gaseous SnHEt3⁺ (doublet, cation of: triethylhydridotin) was studied in ωB97X-D3(BJ), where its lowest Hirshfeld spin population on one ethyl ligand equals 0.04 and its highest Hirshfeld spin population on one ethyl ligand equals 0.73.